Calculated properties

## CaLa3Te4 (Cmmm), neutral Ca self-interstitial, 32 atoms per supercell, pure elements as reference
PBEsol results
formation energy: 2.83 eV

## Ca2Zn3Ga4Al (P-4m2), neutral Zn self-interstitial, supercell size: 30 atoms
HSEsol results
density of states within about 0.4 eV of the Fermi level: 0.193 states/eV per atom

## SrAuP (P-6m2)
r²SCAN results
lattice constant a: 4.334 Å
lattice constant c: 12.81 Å

## Fr2PdH6(110) surface (Fm-3m), 6.4 Å thin film
r²SCAN results
electron affinity: 1.10 eV

## LaGa3 (P63/mmc), neutral La monovacancy, supercell size: 24 atoms
HSE06 results
density of states within about 0.4 eV of the Fermi level: 0.342 states/eV per atom

## Ca3Sb2S4Te2 (C2/m), neutral Te on the Ca site (site 2 of 2), 33 atoms per supercell, pure elements as reference
rVV10 results
formation energy: 5.60 eV

## Nb4Mo3Cr(110) surface (P4/mmm), 4.5 Å thin film
PBEsol+SOC results
surface energy: 2.79 J/m²

## Au3Cu (Pm-3m), Ta substituting for Au, 1 in 24
PET-MAD-S 1.6 (machine-learned potential) results
substitution energy: 0.45 eV

## PdAu3In3Sn3(11-20) surface (P3m1), 4.4 Å thin film
HSE06 results
remark: doubtful: it includes the strain energy of another functional's geometry
surface energy: 0.71 J/m²

## ScRh2Si (I4/mmm), neutral Sc monovacancy, supercell size: 32 atoms
PBEsol results
density of states within about 0.4 eV of the Fermi level: 0.337 states/eV per atom

## AlB2-type hafnium diboride (P6/mmm), substitutional Pd on the Hf site, 1 out of 8
v2-sregTM results
density of states within about 0.4 eV of the Fermi level: 0.171 states/eV per atom

## tantalum(IV) sulfide (TaS2), sheet
r2SCAN+SOC results
work function: 5.13 eV

## ScPd14Zn (P4/mmm), neutral B interstitial, supercell size: 32 atoms
MS-PBEl results
density of states within about 0.4 eV of the Fermi level: 0.940 states/eV per atom

## 4Hb-tantalum diselenide, substitutional Te on the Se site (site 1 of 2), 1 out of 24
BEEF-vdW results
remark: doubtful: it includes the strain energy of another functional's geometry
substitution energy: 0.76 eV

## ScIn2N3(11-20) surface (P3m1), 5.2 Å thin film
r²SCAN results
mean distance to the nearest neighbour: 2.063 Å
distance between the film's outermost nuclei: 3.700 Å
shortest distance between two atoms: 1.990 Å

## BaAgAuSnSe4 (C2), neutral Sn monovacancy, 32 atoms per supercell, pure elements as reference
r2SCAN+rVV10 results
remark: doubtful
formation energy: 4.08 eV

## TaTi3Si2Ge2 (Pmm2), substitutional Mo on the Ta site, 1 out of 4
r²SCAN results
substitution energy: 0.33 eV

## Cu2IrBr6 (R-3)
r2SCAN+D3(BJ) results
formation energy: -0.55 eV per atom

## Hf6CoZn2 (P-62m)
SCAN results
remark: doubtful: it includes the strain energy of another functional's geometry
formation energy: -0.21 eV per atom

## TaMo2 (I4/mmm), substitutional Mn on the Mo site, 1 out of 18
PBEsol results
density of states within about 0.4 eV of the Fermi level: 0.490 states/eV per atom

## NpIrSn (P-62m)
HSE06 results
computed band gap: 0.00 eV

## BaCaAsF, (101) film, thickness ≈ 8 Å, indices referred to the ordered cell, Cd substituted for the outermost Ca
r²SCAN results
ionization potential: 4.11 eV

## WMo2O8 (P-3m1), sheet, 1-layer
r2SCAN+rVV10 results
work function: 5.86 eV

## neptunyl(VI) fluoride (NpO2F2) (R-3m)
rev-vdW-DF2+SOC results
net magnetic moment: 0.15 μB per atom